Simulation summary

crystal & symmetry & experimental value & functional & remark & result \\
\hline
InGa4As5 & I-4 & Ga0.8In0.2As (alloy, F-43m): band gap 1.13 eV (film, 300 K, direct; epitaxial single crystal on (100) GaAs, n = 1e17-1e18 cm-3, electroreflectance) & DFT-HSE06 & - & calculated band gap 1.07 eV \\
ScVAs$_{2}$Br$_{2}$ & Pm & - & rev-vdW-DF2 & doubtful & mean electron mass 2.03 electron masses \\